{"compound": "P63/mmc Tl(10-10) on P63/mmc WSe2(0001)", "method": "r2SCAN+rVV10", "shortest distance across [Å]": 3.24, "interface dipole [eV]": -0.414}
{"compound": "Pnna SnWO4(010)/Fd-3m C(110) stack", "method": "r2SCAN+rVV10", "shortest distance across [Å]": 2.26}
{"compound": "P-6m2 NbN(10-10)/Fm-3m KH(100) stack", "method": "r2SCAN+rVV10", "shortest distance across [Å]": 3.29, "interface dipole [eV]": 1.66}
{"compound": "Pm-3m HoHg(110)/C2/m AlNbO4(110) stack", "method": "r2SCAN+rVV10", "shortest distance across [Å]": 2.25, "interface dipole [eV]": 0.0174}
{"compound": "P6_3/mmc Zr(0001)/P6_3/mmc MoS2(0001) stack", "method": "r2SCAN+rVV10", "shortest distance across [Å]": 2.56, "interface dipole [eV]": -0.553}
{"compound": "P4/nmm ZrSiSe(001)/I-42d ZnSnAs2(100) stack", "method": "r2SCAN+rVV10", "shortest distance across [Å]": 2.46, "interface dipole [eV]": 0.540}
{"compound": "P6/mmm YSi2(10-10)/I-42d CuAlTe2(110) stack", "method": "r2SCAN+rVV10", "shortest distance across [Å]": 2.32, "interface dipole [eV]": -0.212}
{"compound": "Fm-3m Au(100)/C2/c Y2SiO5(10-1) stack", "method": "r2SCAN+rVV10", "shortest distance across [Å]": 2.28, "interface dipole [eV]": 0.263}